Simulation summary

r2SCAN meta-GGA gives Cr at the coincidence interface of Rh(111) with Ti-terminated TiN(111) (one solute atom per 1.00 nm², matched at 16:13 surface cells, rotated by 13.9°, TiN strained by -0.4% and -0.4%) (remark: not checked against measurements; an idealized interface, with no sites tried inside the TiN; the conductor would break within itself first) a free-surface segregation energy from a substitutional site in bulk Rh (negative if bound) (solute on the Rh fracture surface) of -0.26 eV.